First-principles data

Sr₂HfRuO₆ in P4/mbm, ε_biax = -1% in the (001) plane; PET-MAD-S 1.6 (machine-learned potential); energy relative to the unstrained cell: 2.721 meV/atom; mean in-plane stress, positive in tension: -3.438 GPa
tausonite (SrTiO₃), -2% axial strain in the [110] direction; r²SCAN+rVV10; energy relative to the unstrained cell: 4.690 meV/atom; uniaxial stress, positive in tension: -6.389 GPa
ordered In₀.₅Ga₀.₅N in P4̄m2, +4.5% axial strain in the [001] direction; r2SCAN meta-GGA; energy relative to the unstrained cell: 11.42 meV/atom; uniaxial stress, positive in tension: 6.630 GPa
Ta7TiC8 in Pmmm, -0.8% biaxial strain in the (001) plane; PET-OMat-S (machine-learned potential); energy relative to the unstrained cell: 2.694 meV/atom; mean in-plane stress, positive in tension: -4.912 GPa
AlB7N8 in Cmm2, -1.5% uniaxial strain along [100]; GFN1-xTB (tight binding); energy relative to the unstrained cell: 4.212 meV/atom; uniaxial stress, positive in tension: -8.869 GPa
Al4S3Se3 in P2/m, -1.5% uniaxial strain along [100]; MACE-MPA-0+D3(BJ) (machine-learned potential); energy relative to the unstrained cell: 1.665 meV/atom; uniaxial stress, positive in tension: -1.818 GPa
MgSnAs2 in R3m, -3% uniaxial strain along [0001]; DFT (PBEsol); energy relative to the unstrained cell: 4.367 meV/atom; uniaxial stress, positive in tension: -1.655 GPa
Y₃Sc₃InN₇ in R3m, ε_biax = +1.5% in the (0001) plane; PET-OMat-S (machine-learned potential); energy relative to the unstrained cell: 6.803 meV/atom; mean in-plane stress, positive in tension: 5.461 GPa
Al₂GaP₂As in P3m1, -1% axial strain in the [112̄0] direction; GFN1-xTB (tight binding); energy relative to the unstrained cell: 0.653 meV/atom; uniaxial stress, positive in tension: -0.963 GPa
Ga₄Al₂P₃Sb₃ in P4̄m2, +2.4% axial strain in the [110] direction; DFT (PBE); energy relative to the unstrained cell: 3.057 meV/atom; uniaxial stress, positive in tension: 1.713 GPa
CdSnSiGeO₇ in P1, +2.4% uniaxial deformation along [010], cell otherwise fixed; DFT (PBEsol); energy relative to the unstrained cell: 4.485 meV/atom; uniaxial stress, positive in tension: 5.163 GPa
ordered Cd₀.₅Zn₀.₅O in P3m1, -2% axial strain in the [0001] direction; PET-OMat-S+D3(BJ) (machine-learned potential); energy relative to the unstrained cell: 2.285 meV/atom; uniaxial stress, positive in tension: -2.408 GPa